Crystal  Case  Theory  Remark  Result
amorphous-phase HfSiO₄  reaction Si-O + H2S → Si-SH + H-O of one molecule with one Si-O bond, mean value for 3 representative bonds  r2SCAN on r2SCAN+rVV10 geometries  the same calculation in r2SCAN+rVV10 missed its lab check on reaction energies; a learned potential made the glass; the search is unsure in glasses with a metal  reaction energy (from the free gas and the empty glass, negative if favourable) 1.74 eV
dissociation of adsorbed cyclo[C(CH₃)CH₂CH₂CH₂CH] into adsorbed cyclo[C(CH₃)CH₂CH₂CHCH] and adsorbed H on the Si-terminated (210) surface of HfSi (cell axes ordered b < c < a)  -  rev-vdW-DF2  not checked against measurements  reaction energy (each species adsorbed separately) 0.45 eV
surface step CH₃OH* → CH₃* + OH* on Al-terminated ZrAl₃(110) with the D0₂₃ structure  -  r2SCAN+rVV10//rev-vdW-DF2  not checked against measurements  reaction energy (each species adsorbed separately) -1.89 eV
Si(110):F (1 F per top Si)  etch step (*Si)SiF3 + F2(g) → *SiF + SiF4(g) (F2 breaking the last Si-Si back bond; once the site has reacted with 2 F2), 1.25 nm² supercell  r2SCAN+rVV10  not checked against measurements; may include the relief of strain in an etched pit  reaction energy (from the separated reactants to the separated products) -8.96 eV
Si0.5Ge0.5(100)-(2×1), with one F on each dimer atom  etch step (*Si)SiF3 + *Ge-F → *Si-*Ge + SiF4(g), where the two that stay were already bonded before the step (SiF4 leaving, with a neighbour's F; once the site has reacted with 2 F2), at the Si that starts bonded to F at 1.56, F at 1.58, F at 1.60 and Si at 2.33 Å, whose 2.33 Å bond breaks, 1.22 nm² cell  HSE06-D3(BJ)//r2SCAN+rVV10 with a ωB97M-V cluster correction  r2SCAN+rVV10 missed its lab check on desorption; may include the relief of strain in an etched pit; one random arrangement of the alloy  reaction energy (to the separated products) -0.14 eV
dissociation step *SiCl(CH₃)₃ → *SiCl(CH₃)₂ + *CH₃ on the (111) facet of Ni  -  rev-vdW-DF2  not checked against measurements  reaction energy (each species adsorbed separately) -0.54 eV
HfF4(100)  ligand transfer F* + Al(CH3)3 → CH3* + AlF(CH3)2, which hands CH3 to a top Hf atom (originally bonded to 6 F; already with 2 CH3 in place of as many F), 1.52 nm² cell  r2SCAN+rVV10  not checked against measurements; the ligand ends on another atom; the product has a lower form  reaction energy (from the separated reactants to the separated products) 1.37 eV
bare C-type (bixbyite) In₂O₃(111)  etch step *InCl2 + HCl(g) → *InCl2-Cl + H (on 1 O) (HCl splitting its H-Cl bond; once the site has reacted with 2 HCl), 1.78 nm² supercell  RPBE//r2SCAN+rVV10  not checked against measurements; other bonds change too; the product isn't quite the equation's; the reference surface relaxed to a lower form  reaction energy (from the separated reactants to the product) -0.55 eV